Q: What does RPA@r2SCAN give for NbS (space group P-6m2) (remark: doubtful: it includes the strain energy of another functional's geometry)?
A: The E − E(NiAs-type) is 33.21 meV atom⁻¹.

Task: estimate the WC result for ScTe (space group No. 129) (remark: doubtful: it includes the strain energy of another functional's geometry).
Answer: E − E(NiAs-type) 48.80 meV atom⁻¹

Q: What does SOGGA11-X give for rock-salt MgSe (remark: doubtful: it includes the strain energy of another functional's geometry)?
A: The E − E(NiAs-type) is -4.67 meV atom⁻¹.

Task: estimate the DFT (LDA) result for VP (space group I41md) (remark: doubtful: it includes the strain energy of another functional's geometry).
Answer: E − E(NiAs-type) -16.26 meV atom⁻¹